Q: What does CCSD(T)//ωB97X-D3(BJ) give for the gas-phase EI fragmentation pathway LaFCl$_2$ + e⁻ → LaFCl + Cl⁺ + 2e⁻ (remark: not checked against measurements)?
A: The thermochemical onset at 0 K is 18.19 eV.